First-principles data

tetragonal TiAl3 (I4/mmm, no. 139), one Cl atom captured by the Ti monovacancy, Cl with 3 Ti and 9 Al neighbors, one Al leaving its site to form the antisite Al_Ti / RPBE on rescaled r²SCAN geometries (remark: not checked against measurements) / binding energy Eb between the vacancy and the Cl interstitial (zero-point vibrations omitted, positive if binding is favourable) 3.06 eV / Cl–vacancy binding energy (relative to interstitial Cl, positive for attraction, with r2SCAN ZPE correction) 3.09 eV
cubic Mo3Al (Pm-3n, no. 223), one Cl atom captured by the Mo monovacancy, Cl coordination: 3 Al + 6 Mo / r²SCAN (remark: not checked against measurements) / binding energy Eb between the vacancy and the Cl interstitial (zero-point vibrations omitted, positive if binding is favourable) 5.89 eV / ZPE-corrected binding energy of interstitial chlorine to the vacancy (positive for attraction) 5.91 eV
cubic PtAl2 (Fm-3m, no. 225), one Cl atom captured by the Pt monovacancy, Cl at a site neighboring 8 Al / r²SCAN (remark: not checked against measurements; a lower, broken-up form of the interstitial isn't counted) / binding energy Eb between the vacancy and the Cl interstitial (zero-point vibrations omitted, positive if binding is favourable) 4.16 eV / ZPE-corrected binding energy of interstitial chlorine to the vacancy (positive for attraction) 4.18 eV
cubic Ni3Al (Pm-3m, no. 221), one Cl atom captured by the Al monovacancy, Cl at a site neighboring 12 Ni / RPBE on rescaled r²SCAN geometries (remark: not checked against measurements; run without spin, though r2SCAN would give the crystal moments; the small cell strains the interstitial, raising its energy) / binding energy Eb between the vacancy and the Cl interstitial (zero-point vibrations omitted, positive if binding is favourable) 3.45 eV / Cl–vacancy binding energy (relative to interstitial Cl, positive for attraction, with r2SCAN ZPE correction) 3.49 eV